Ti₅CN₄ (space group R-3m, no. 166) by r²SCAN+rVV10 -> principal plasma energy ratio ħω_p,mid/ħω_p,max 1, flat-surface solar absorptance 34 %, luminous transmittance in daylight (10 nm film) 66 %, −Re(ε)/Im(ε) at a wavelength of 633 nm 1.22, reflectivity at 633 nm 61 %, difference in %R between polarizations (λ = 633 nm) 9 points
HgSnS (space group Cmme, no. 67) by r²SCAN+rVV10 -> principal plasma energy ratio ħω_p,mid/ħω_p,max 0.75, flat-surface solar absorptance 52 %, luminous transmittance in daylight (10 nm film) 21 %, −Re(ε)/Im(ε) at a wavelength of 633 nm 0.00, reflectivity at 633 nm 46 %, difference in %R between polarizations (λ = 633 nm) 16 points
Hf₂SnN MAX phase (space group P6₃/mmc, no. 194) by r²SCAN -> principal plasma energy ratio ħω_p,mid/ħω_p,max 1, flat-surface solar absorptance 38 %, luminous transmittance in daylight (10 nm film) 21 %, −Re(ε)/Im(ε) at a wavelength of 633 nm 0.00, reflectivity at 633 nm 50 %, difference in %R between polarizations (λ = 633 nm) 1 points
TbZnSn₂ (space group P4/nmm, no. 129) by r²SCAN -> principal plasma energy ratio ħω_p,mid/ħω_p,max 1, flat-surface solar absorptance 39 %, luminous transmittance in daylight (200 nm film) 0.00 %, −Re(ε)/Im(ε) at a wavelength of 555 nm 0.00, reflectivity at 555 nm 55 %, difference in %R between polarizations (λ = 555 nm) 5 points